Calculated properties

Formula, Space group, Method, net magnetization [μ_B/atom]
Ni2PdCl6, P21/m, GGA-PBE, 0.67